First-principles data

When a pair made of a substitutional nitrogen impurity at the oxygen site and a substitutional fluorine impurity at the oxygen site in monoclinic zirconia (charge -1, spin 1/2, on the O site with 4 Zr at a mean 2.21 Å and the O site with 3 Zr at a mean 2.09 Å, about C1 symmetry, nucleus: Zr with 7 O at 2.06 to 2.30 Å, 5.7 Å from the atom with the most spin) is calculated with PBEsol on HSE06 geometries (remark: hardly checked against measurements for such a metal; the orbital term is left out, and may be large; the isotropic part lacks core polarization), the axial ⁹¹Zr hyperfine coupling b (A∥ = a + 2b) is 0.70 MHz.